DFT results

wolframite-type ScNbO4 in P2/c, Pb substituting for Sc, 1 in 4 by r2SCAN+rVV10 → substitutional energy 8.0 eV
orthorhombic Ba₂ZnBi₂ in Cmc2₁, no. 36, tellurium dopant on a bismuth site (Te_Bi) (8-fold site), 1 of 12 replaced by r2SCAN+D3(BJ) (remark: doubtful) → substitutional energy -1.3 eV
rhombohedral CrTa₂NbC₄ in R3m, no. 160, zirconium dopant on a niobium site (Zr_Nb), 1 of 4 replaced by r2SCAN+rVV10 (remark: doubtful: it includes the strain energy of another functional's geometry) → substitutional energy -0.7 eV
orthorhombic Mg₂Zn₃Ga₄ in Fmmm, no. 69, copper dopant on a gallium site (Cu_Ga), 1 of 16 replaced by PET-OMat-S (machine-learned potential) → substitutional energy -0.1 eV
L12 PdCu₃ in Pm-3m, no. 221, ruthenium dopant on a palladium site (Ru_Pd), 1 of 8 replaced by r2SCAN meta-GGA → substitutional energy 1.8 eV
τ-manganese aluminum, zirconium dopant on an aluminum site (Zr_Al), 1 of 16 replaced by DFT (PBEsol) → substitutional energy 0.6 eV
orthorhombic Y₂Au₃Ga₄Al in C222, no. 21, zinc dopant on a gallium site (Zn_Ga) (site 3 of 3), 1 of 12 replaced by r2SCAN meta-GGA → substitutional energy 0.4 eV
monoclinic Y₃Sc₂Al₂N₇ in C2/m, no. 12, oxygen dopant on a nitrogen site (O_N) (next to 3 Al and 3 Y), 1 of 21 replaced by MACE-MPA-0 (machine-learned potential) → substitutional energy -3.2 eV